DFT results

GGA-PBEsol gives Zr₃Ge₃N₈ (R3̄m) a Debye temperature Θ_D from the average sound velocity of 519.0 K.
PBEsol+D3(BJ) gives Mg₄RbP₂As (P4/mmm) (remark: without LO-TO splitting) a highest Γ-point phonon frequency of 366 cm-1.